compound	method	remark	defect formation energy at the boundary minus that of the same defect in bulk NiAl [eV]
diffusion of the interstitial N along the Σ3 (111)[1-10] symmetric tilt grain boundary in CsCl-type NiAl	DFT (r2SCAN)	not checked against measurements	-1.22